Computed values

Crystal	Space group	Case	Method	Remark	Result
Sc₂Pt₅Zn (100)	No. 55	13.9 Å film	WC	doubtful: it includes the strain energy of another functional's geometry	surface energy γ 2.4 J/m^2
Ta₃Ir₂PdGaIn₂	No. 38	-	PET-OMAD-S (machine-learned potential)	-	formation enthalpy -0.4 eV/atom
Pt2SSe2Te	P21	sheet, 4 layers	r2SCAN+rVV10	doubtful	ionization energy 5.8 eV
MgLaCd	Cmcm	-	TM	-	formation enthalpy -0.2 eV/atom
In₆SnP₄As₂Sb	No. 5	close pair	r²SCAN	-	cell length a 6.101 angstrom; b 42.40 angstrom; cell parameter along the c axis 6.125 angstrom; minimum Sn–Sn separation 4.242 angstrom
Pt7Pd2	P-31m	(0001) surface, 13.5 Å film	HISS	doubtful: it includes the strain energy of another functional's geometry	surface energy γ 1.6 J/m^2
Ta₂WSe₂Te₄	No. 156	-	rev-vdW-DF2	-	DOS within ~0.4 eV of EF 0.579 states/eV per atom
Hf₂TiPt₉	No. 123	-	PBEsol	-	DOS within ~0.4 eV of EF 0.419 states/eV per atom
HfPd5Cu2	I4/mmm	(100) surface, 8.0 Å film	r²SCAN	-	surface energy γ 1.8 J/m^2
In₆N₅As	No. 157	neutral In monovacancy (V_In) (site 3 of 3), 36-atom cell	PBEsol	-	calculated energy gap between occupied and unoccupied states 0.000 eV
MgRhCoSi	F-43m	-	PBEsol	without LO-TO splitting	highest phonon wavenumber at q = 0 (without LO–TO splitting) 375 cm⁻¹
ScCo₆Ge₆	No. 191	-	r²SCAN	-	DOS within ~0.4 eV of EF 0.551 states/eV per atom
La₂Pd₆Zn (10-11)	No. 164	7.6 Å film	BEEF-vdW	doubtful: it includes the strain energy of another functional's geometry	surface energy γ 1.2 J/m^2
β-As2Te3	R-3m	Si substituting for Te (3-fold site), 1 in 21	r2SCAN+rVV10	-	substitutional energy 1.2 eV
Ru₂Si	No. 62	-	PBEsol	-	cell length a 5.232 angstrom; b 3.991 angstrom; cell parameter along the c axis 7.389 angstrom
LaMn₄Al₈	No. 12	Zn on the Al site (Zn_Al) (10-fold site), 1 in 16	r²SCAN	not the ground state	cell length a 10.41 angstrom; b 8.999 angstrom; cell parameter along the c axis 5.227 angstrom; average bond length at the dopant site (10 nearest neighbors) 2.745 angstrom; change in cell volume per atom 0.235 %